r2SCAN predicts that LiSbSe2 (space group R-3m) has a total magnetic moment per atom of 0.0 Bohr magnetons per atom.
r2SCAN predicts that K2LiBO3 (space group C2) has a total magnetic moment per atom of 0.0 Bohr magnetons per atom.
r2SCAN gives K12Au5Bi (space group Immm) (remark: the magnetic order is undecided) a total magnetic moment per atom of 0.1 Bohr magnetons per atom.
r2SCAN predicts that Gd2Ni8P (space group Amm2) (remark: the magnetic order is undecided) has a total magnetic moment per atom of 1.2 Bohr magnetons per atom.
r2SCAN predicts that NaAl(PO4)F (space group C2/c) has a total magnetic moment per atom of 0.0 Bohr magnetons per atom.
r2SCAN predicts that CaAl2Se2S2 (space group Ama2) has a total magnetic moment per atom of 0.0 Bohr magnetons per atom.
r2SCAN predicts that ordered ZnSe0.75S0.25 (space group I-42m) has a total magnetic moment per atom of 0.0 Bohr magnetons per atom.
r²SCAN+rVV10 gives Tl2HgSnSe4 (space group I-42m) a total magnetic moment per atom of 0.0 Bohr magnetons per atom.
r²SCAN+rVV10 gives CdBeS2 (space group I-42d) a total magnetic moment per atom of 0.0 Bohr magnetons per atom.
r²SCAN+U gives Ba4Ti11O26 (space group P1) a total magnetic moment per atom of 0.0 Bohr magnetons per atom.
r²SCAN+rVV10 predicts that CdGaSbS (space group Pmn21) has a total magnetic moment per atom of 0.0 Bohr magnetons per atom.
r2SCAN gives La5Ir2 (space group C2/c) (remark: the magnetic order is undecided) a total magnetic moment per atom of 0.1 Bohr magnetons per atom.
r2SCAN predicts that Sc5ZrCo4 (space group P4/mmm) has a total magnetic moment per atom of 0.0 Bohr magnetons per atom.
r²SCAN+rVV10 gives KZrS2F (space group Pnma) a total magnetic moment per atom of 0.0 Bohr magnetons per atom.
r2SCAN gives AlSiCN (space group Pmc21) a total magnetic moment per atom of 0.0 Bohr magnetons per atom.
r²SCAN+rVV10 predicts that CsTa(PO4)2 (space group C2/m) has a total magnetic moment per atom of 0.0 Bohr magnetons per atom.
r2SCAN gives colquiriite-type LiCaCoF6 a total magnetic moment per atom of 0.0 Bohr magnetons per atom.
r2SCAN gives Zr6Ru7Ga16 (space group Fm-3m) a total magnetic moment per atom of 0.0 Bohr magnetons per atom.
r²SCAN+rVV10 predicts that Rb2Ge2S5 (space group C2/c) has a total magnetic moment per atom of 0.0 Bohr magnetons per atom.
r2SCAN gives LiGeF5 (space group C2/c) a total magnetic moment per atom of 0.0 Bohr magnetons per atom.
PBEsol gives LaVGe3 (space group P63/mmc) a total magnetic moment per atom of 0.0 Bohr magnetons per atom.
r2SCAN predicts that Ti2NbZn (space group P4/mmm) has a total magnetic moment per atom of 0.0 Bohr magnetons per atom.
r2SCAN gives Mn6Fe7 (space group R-3m) a total magnetic moment per atom of 0.0 Bohr magnetons per atom.
r2SCAN gives Sr3Rh2O7 (space group I4/mmm) (remark: the magnetic order is undecided) a total magnetic moment per atom of 0.2 Bohr magnetons per atom.